Computed values

Compound & System & Method & Remark & Result \\
\hline
bare GaAs(110) surface & C atom (in C2H5; bonded to 2 H and C, and to Ga of the surface) of reacted ZnEt2 (split into C2H5Zn (on As) and C2H5 (on Ga)), surface coverage 0.74 nm⁻² & HSE06 ΔSCF on r2SCAN+rVV10 geometries & its lab check passed, but had no case like this; other products may be lower & binding energy E$_{b}$ of the carbon 1s level with respect to the vacuum level of the surface without adsorbates (calibrated to one measured line) 288.11 eV \\
α-cristobalite SiO$_{2}$(101) surface with 4.9 single silanol groups per nm² & C atom (in C6H15O3Si; bonded to 3 H and C; one of 3 alike) of the adsorbed product of the step O-H* + Si(OEt)4 → O-Si(OEt)3* + EtOH, surface coverage 0.61 nm⁻² & PBEsol ΔSCF on r2SCAN+rVV10 geometries & its lab check passed, but had no case like this; the product may have lower forms & binding energy E$_{b}$ of the carbon 1s level with respect to the vacuum level of the surface without adsorbates (calibrated to one measured line) 290.31 eV \\
Ru(0001) (clean surface) & C atom (in C14H17Ru; bonded to 2 H and C, and to 2 Ru of the surface) of the adsorbed product of the step Ru(EtCp)2 → C14H17Ru* + H* (Ru(EtCp)2 dissociates at a C-H bond of an ethyl's CH3), surface coverage 0.99 nm⁻² & RPBE ΔSCF on r2SCAN+rVV10 geometries & its lab check passed, but had no case like this; the product may have lower forms & C 1s core-electron binding energy (CEBE) from E$_{F}$ on a scale anchored to one measured line 284.29 eV \\
Rh(111) (clean surface) & C atom (bonded to O and Co, and to Rh of the surface; one of 2 alike) of intact adsorbed dicobalt hexacarbonyl tert-butylacetylene, surface coverage 1.01 nm⁻² & r2SCAN ΔSCF on r2SCAN+rVV10 geometries & its lab check passed, but had no case like this; at best metastable, as a reacted form is lower & C 1s core-electron binding energy (CEBE) from E$_{F}$ on a scale anchored to one measured line 285.53 eV \\
ZrO$_{2}$(-111) (monoclinic, hydroxylated, bridging OH at 4.5 nm⁻²) & C atom (in C3H5O2; bonded to 2 H and 2 C) of reacted EtCOOH (split into C3H5O2 (on Zr) and H (on O)), surface coverage 0.75 nm⁻² & r2SCAN ΔSCF on r2SCAN+rVV10 geometries & its lab check passed, but had no case like this; other products may be lower & binding energy E$_{b}$ of the carbon 1s level with respect to the vacuum level of the surface without adsorbates (calibrated to one measured line) 289.87 eV \\
gaseous bis(tert-butylimido)bis(dimethylamido)molybdenum (Mo(NtBu)2(NMe2)2) & C atom (bonded to N and 3 C; one of 2 alike), isolated molecule & r2SCAN ΔSCF on r2SCAN+rVV10 geometries & its lab check passed, but lacked some of these elements & vacuum-referenced C 1s core-level binding energy calibrated against one experimental peak 290.99 eV; ΔBE(C 1s) vs. gas-phase CH$_{4}$ (reference C bonded to 4 H) 0.15 eV; C 1s initial-state shift vs. C bound to 4 H in CH$_{4}$(g) 1.74 eV; core-hole screening part of the C 1s CLS relative to C coordinated to 4 H in an isolated CH$_{4}$ molecule -1.59 eV \\
Cu(111) (clean surface) & C atom (bonded to H and 2 N; C-N 1.33 to 1.35 Å) of intact adsorbed 1,2,4-triazole, surface coverage 1.14 nm⁻² & r2SCAN ΔSCF on r2SCAN+rVV10 geometries & its lab check passed, but had no case like this & C 1s core-electron binding energy (CEBE) from E$_{F}$ on a scale anchored to one measured line 286.11 eV \\
bare Si(100), with buckled dimers (p(2×2)) & C atom (bonded to 3 H and C) of intact adsorbed EtOH, coverage 0.85 per nm² & PBEsol ΔSCF on r2SCAN+rVV10 geometries & - & binding energy E$_{b}$ of the carbon 1s level with respect to the vacuum level of the surface without adsorbates (calibrated to one measured line) 290.96 eV \\
gaseous isopropoxodimethylaluminium (AlMe2(OiPr)) & C atom (bonded to H, O and 2 C), isolated gas-phase molecule & r2SCAN ΔSCF on r2SCAN+rVV10 geometries & its lab check passed, but lacked some of these elements & vacuum-referenced C 1s core-level binding energy calibrated against one experimental peak 291.90 eV; ΔBE(C 1s) vs. gas-phase CH$_{4}$ (reference C bonded to 4 H) 1.06 eV; C 1s initial-state shift vs. C bound to 4 H in CH$_{4}$(g) 1.93 eV; core-hole screening part of the C 1s CLS relative to C coordinated to 4 H in an isolated CH$_{4}$ molecule -0.87 eV \\
Ir(111) surface with a 1/4 ML (2×2) oxygen overlayer in fcc hollow sites & C atom (bonded to 2 O and C, and to O of the surface) of intact adsorbed CF3COOH, surface coverage 0.98 nm⁻² & RPBE ΔSCF on r2SCAN+rVV10 geometries & its lab check passed, but had no case like this; at best metastable, as a reacted form is lower; a bond of the surface opens & C 1s core-electron binding energy (CEBE) from E$_{F}$ on a scale anchored to one measured line 287.68 eV \\
gaseous acetone & C atom (bonded to O and 2 C), isolated gas-phase molecule & PBEsol ΔSCF on r2SCAN+rVV10 geometries & - & vacuum-referenced C 1s core-level binding energy calibrated against one experimental peak 293.70 eV; ΔBE(C 1s) vs. gas-phase CH$_{4}$ (reference C bonded to 4 H) 2.86 eV \\
Co(0001) (clean surface) & C atom (in C8H10O2Ru; bonded to O and Ru, and to 3 Co of the surface; one of 2 alike) of the adsorbed product of the step Ru(dmbd)(CO)3 → Ru(dmbd)(CO)2* + CO* (dmbd = 2,3-dimethylbutadiene), surface coverage 1.19 nm⁻² & PBEsol ΔSCF on r2SCAN+rVV10 geometries & its lab check passed, but had no case like this; the product may have lower forms & C 1s core-electron binding energy (CEBE) from E$_{F}$ on a scale anchored to one measured line 285.49 eV \\
bare W(110) & C atom (in C5H15N2Si; bonded to 3 H and N; one of 4 alike) of reacted SiMe2(NMe2)2 (split into C5H15N2Si (on W) and CH3 (on W)), coverage 0.88 per nm² & r2SCAN ΔSCF on r2SCAN+rVV10 geometries & its lab check passed, but had no case like this; other products may be lower; the hole is probably overscreened in this small cell; a charge-transfer final state, so the main line may lie higher & C 1s core-electron binding energy (CEBE) from E$_{F}$ on a scale anchored to one measured line 286.08 eV \\
bare monoclinic-phase HfO$_{2}$ (-111) substrate & C atom (bonded to 3 H and O) of intact adsorbed MeOH, surface coverage 0.76 nm⁻² & r2SCAN ΔSCF on r2SCAN+rVV10 geometries & its lab check passed, but had no case like this & binding energy E$_{b}$ of the carbon 1s level with respect to the vacuum level of the surface without adsorbates (calibrated to one measured line) 291.82 eV \\
bare RuAl(110) surface & C atom (bonded to 3 C and Ru; one of 3 alike) of intact adsorbed (2,4-dimethylpentadienyl)(ethylcyclopentadienyl)ruthenium, surface coverage 1.00 nm⁻² & PBEsol ΔSCF on r2SCAN+rVV10 geometries & its lab check passed, but had no case like this; partly dissociated, with a bond stretched by over 18% & C 1s core-electron binding energy (CEBE) from E$_{F}$ on a scale anchored to one measured line 284.55 eV \\
gaseous (allyl)(cyclopentadienyl)palladium (PdCp(allyl)) & C atom (bonded to H, 2 C and Pd; C-C 1.40 to 1.44 Å, C-Pd 2.41 Å; one of 5 alike), isolated molecule & HSE06 ΔSCF on r2SCAN+rVV10 geometries & its lab check passed, but lacked some of these elements & vacuum-referenced C 1s core-level binding energy calibrated against one experimental peak 289.71 eV; ΔBE(C 1s) vs. gas-phase CH$_{4}$ (reference C bonded to 4 H) -1.13 eV \\